When the reaction HfCp(NH)Cl3* → Hf(HCl)CpNCl2* on Hf/N-terminated HfN(100) is calculated with optB88-vdW//rev-vdW-DF2 (remark: the same calculation in rev-vdW-DF2 missed its lab check; probably too high; no saddle, and the path may rise further), the energy of the proposed path's top above the adsorbed reactant is 3.11 eV.
We ran HSE06-D3(BJ)//r2SCAN+rVV10 on the etch step (*O)3SiF + HF(g) + iPrOH(g) → (*O)2SiF2 + *OH + CH3(CH(CH3)(OH))(g) (HF breaking the Si-O back bond, with iPrOH as the proton's relay) on amorphous SiO2 with 4.1 OH per nm² (at the Si that starts bonded to F at 1.58, O at 1.60, O at 1.61 and O at 1.63 Å, whose 1.61 Å bond breaks, 1.45 nm² cell) (remark: r2SCAN+rVV10 missed its lab check on barriers; a higher saddle may lie on the way; one patch of a glass that a learned potential made; one site of one small amorphous model; the reference surface relaxed to a lower form; the surface is metastable, as it has a lower form) and found that its activation barrier (from the adsorbed state) is 1.19 eV.